Calculated properties

With HISS, we obtain for the tetragonal CuGa2Te4(101) surface (space group I-42m) (film thickness 5.2 Å) a computed E_gap of 0.00 eV.

Calculations on the Ag(Te) defect (6-fold site) in rhombohedral Te4O9 (space group R-3) (site fraction 1/8) with HSE06+D3(BJ) (remark: doubtful: a hybrid seldom loses a moment, so this one has probably kept a false state from its start) yield a computed largest gap near E_F of 1.944 eV, a computed energy gap between occupied and unoccupied states of 0.000 eV, a net spin magnetization integrated over the cell of 0.000 Bohr magnetons and a maximum local spin moment of 0.000 Bohr magnetons.

Calculations on monoclinic Sb4Sc3BiSe6Te6 (space group Pm) with HSE06+D3 yield an atomic volume of 28.5 A^3/atom.

With DFT (r2SCAN), we obtain for P substituting for Te (next to 6 Te) in PbTe3 (space group P4/nmm) (1 in 24) a ΔE_sub of 0.90 eV.

Calculations on the neutral V(C) defect in rhombohedral Ti3Cr2C2N3 (space group R-3m) (40 atoms per supercell) with HSEsol yield a net spin magnetization integrated over the cell of 18.03 Bohr magnetons and a maximum local spin moment of 2.491 Bohr magnetons.

Calculations on the Bi(Ge) defect (site 4 of 7) in triclinic SnGe7SeTe7 (space group P1) (site fraction 1/14) with DFT-PBEsol yield a lattice parameter a of 4.173 Å, a length of lattice vector b of 7.316 Å, a unit cell dimension c of 14.70 Å, a mean distance between the dopant and its 6 nearest neighbours of 3.110 Å and an atomic volume change ΔΩ/Ω_0 of 0.736 %.

Calculations on rhombohedral BaMg2Au (space group R3m) with hybrid DFT (HSE06) yield a computed E_gap of 0.00 eV.

With DFT-PBEsol, we obtain for the tetragonal Mg2GeSe4(101) surface (space group I-42m) (film thickness 15.7 Å) an electron affinity of 4.46 eV.

With DFT-PBEsol, we obtain for orthorhombic Cu3SbTe4 (space group Fmm2) an atomic volume of 27.1 A^3/atom.

Calculations on tetragonal Hf4IrAu (space group P4/mmm) with DFT (r2SCAN) yield a computed E_gap of 0.00 eV.

Calculations on a slab cut parallel to the (10-10) plane of Zr6AlAs2 (~13 Å thick, indexed on the ordered crystal's axes) with DFT-PBEsol yield a lattice parameter a of 3.834 Å, a length of lattice vector b of 7.319 Å, a mean NN distance of 2.752 Å and a height difference Δz between the highest and lowest atoms of 10.95 Å.

With DFT-PBEsol, we obtain for Fe substituting for Cu (site 3 of 3) in Co4Ag5Cu3 (space group P3m1) (11.1% Fe) a density of states within about 0.4 eV of the Fermi energy of 0.697 states/eV per atom, a spin polarisation near the Fermi level of -54.31 %, a net spin magnetization integrated over the cell of 23.37 Bohr magnetons and a maximum local spin moment of 2.809 Bohr magnetons.

Calculations on the tetragonal PbSnSe2(100) surface (space group P4/nmm) (film thickness 8.7 Å) with DFT (r2SCAN) (remark: doubtful: this method may have relaxed the cell to another structure than the given one) yield a computed E_gap of 1.19 eV.

Calculations on the neutral Ni(i) defect in tetragonal Ca2Pd3NiAs4 (space group P-4m2) (30 atoms per supercell) with hybrid DFT (HSE06) yield a density of states within about 0.4 eV of the Fermi energy of 0.354 states/eV per atom.

With optB88-vdW, we obtain for Sr2TeSeV4O16 (space group C2/m) an electron band mass of 1.22 mₑ.

With DFT-PBEsol, we obtain for the neutral Cu(Te) defect in orthorhombic Rb2Cu2STe (space group Amm2) (36 atoms per supercell) a net spin magnetization integrated over the cell of 1 Bohr magnetons and a maximum local spin moment of 0.101 Bohr magnetons.

Calculations on the neutral V(Zn) defect (site 2 of 3) in monoclinic Zn3AsCl3 (space group Pm) (28 atoms per supercell) with evGW@r2SCAN yield a computed largest gap near E_F of 3.182 eV and a computed energy gap between occupied and unoccupied states of 3.182 eV.

Calculations on the Rh(Ge) defect in LiNbO3-type zinc metagermanate (25% Rh doping) with hybrid DFT (HSE06) yield a computed largest gap near E_F of 1.764 eV, a computed energy gap between occupied and unoccupied states of 1.067 eV, a net spin magnetization integrated over the cell of 1 Bohr magnetons and a maximum local spin moment of 0.705 Bohr magnetons.

With DFT-PBEsol, we obtain for the neutral V(Cu) defect in hexagonal Ca2Cu3Ge (space group P63/mmc) (36 atoms per supercell) a density of states within about 0.4 eV of the Fermi energy of 0.398 states/eV per atom.

Calculations on the monoclinic Ta2RuSi2(100) surface (space group C2/m) (film thickness 8.6 Å) with DFT (LDA) yield a density of states within about 0.2 eV of the Fermi energy of 0.749 states/eV per atom.

Calculations on the (100) surface of Bi2CuO4 (space group I4/mmm) (5.9 Å film) with DFT-PBEsol yield a specific surface energy of 0.83 J/m².

Calculations on Ti substituting for Sc in ScCo (space group Pm-3m) (1 in 16) with DFT-PBEsol (remark: doubtful: the moment doesn't fit the electron count, so bands are partly filled on this k-mesh) yield a computed energy gap between occupied and unoccupied states of 0.000 eV.

With HISS, we obtain for tetragonal Ag2GaGeTe4 (space group I-4) a density of states within about 0.4 eV of the Fermi energy of 0.302 states/eV per atom.

With DFT (r2SCAN), we obtain for the cubic ordered Ba0.5Ca0.5Au(110) surface (space group Fm-3m) (film thickness 10.7 Å) (remark: doubtful) a density of states within about 0.2 eV of the Fermi energy of 0.664 states/eV per atom.